- ZnGeP2 [P-4m2]: r2SCAN gravimetric heat capacity at constant volume (298 K) 0.436 kJ/(kg K)
- AgInGeS4 [I-4]: r²SCAN+rVV10 gravimetric heat capacity at constant volume (298 K) 0.372 kJ/(kg K)
- CrWO3 [P21/c]: r²SCAN+U gravimetric heat capacity at constant volume (298 K) 0.335 kJ/(kg K)
- Er2O2(CN2) [P-3m1]: r2SCAN gravimetric heat capacity at constant volume (298 K) 0.309 kJ/(kg K)
- columbite-type NiV2O6: r²SCAN+U gravimetric heat capacity at constant volume (298 K) 0.630 kJ/(kg K)
- sodium platinum sulfide (Na2PtS2) [Cmc2_1]: r2SCAN gravimetric heat capacity at constant volume (298 K) 0.378 kJ/(kg K)
- Ba2FeSbS5 [Pnma]: r²SCAN+rVV10 gravimetric heat capacity at constant volume (298 K) 0.340 kJ/(kg K)
- MgAgAs-type ErNiSb: r2SCAN gravimetric heat capacity at constant volume (298 K) 0.206 kJ/(kg K)
- cadmium zinc oxide (CdZn3O4) [P3m1]: r2SCAN gravimetric heat capacity at constant volume (298 K) 0.438 kJ/(kg K)
- Ca3Al2(SeO3)6 [R-3c]: r2SCAN gravimetric heat capacity at constant volume (298 K) 0.571 kJ/(kg K)
- CdZn4Se4S [Imm2]: r2SCAN gravimetric heat capacity at constant volume (298 K) 0.326 kJ/(kg K)
- calcium aluminum sulfide (CaAl2S4) [Pnma]: r2SCAN gravimetric heat capacity at constant volume (298 K) 0.682 kJ/(kg K)
- lead molybdenum oxide (Pb2MoO5) [C2/m]: r2SCAN gravimetric heat capacity at constant volume (298 K) 0.274 kJ/(kg K)
- CH3NH3AsO2·H2O [P2_1]: r²SCAN+rVV10 gravimetric heat capacity at constant volume (298 K) 0.939 kJ/(kg K)
- copper scandium selenide (CuScSe2) [C2/m]: r2SCAN gravimetric heat capacity at constant volume (298 K) 0.356 kJ/(kg K)
- Li4As2O7 [P-1]: r2SCAN gravimetric heat capacity at constant volume (298 K) 0.780 kJ/(kg K)